DFT results

Q: What does r2SCAN+rVV10 give for the (10-10) surface of HfZr2N3 [P-3m1] (5.5 Å film) (remark: doubtful: it includes the strain energy of another functional's geometry)?
A: The γ_surf is 2.94 J m⁻².

Q: What does PBEsol give for wurtzite ZnO(101̄0) (8.4 Å film)?
A: The γ_surf is 0.99 J m⁻².

Q: What does LDA give for the (110) surface of MoGeSi [I4mm] (4.6 Å film) (remark: doubtful: it includes the strain energy of another functional's geometry)?
A: The γ_surf is 2.16 J m⁻².

Q: What does MS2 give for C54 TiSi₂(001) [Fddd] (6.4 Å film) (remark: doubtful: it includes the strain energy of another functional's geometry)?
A: The γ_surf is 2.15 J m⁻².

Q: What does LDA give for Ti1 W2(0001) [P3̄m1] (11.0 Å film) (remark: doubtful: it includes the strain energy of another functional's geometry)?
A: The γ_surf is 4.29 J m⁻².

Task: estimate the PBEsol result for Ir1 Si2 Ti1(010) [P2₁/m] (4.0 Å film).
Answer: γ_surf 1.66 J m⁻²

Task: estimate the AM05 result for Bi1 Li1(110) [P4/mmm] (4.7 Å film) (remark: doubtful).
Answer: γ_surf 0.47 J m⁻²

Task: estimate the LDA result for β-NbNO(001) (5.1 Å film) (remark: doubtful: it includes the strain energy of another functional's geometry).
Answer: γ_surf 1.77 J m⁻²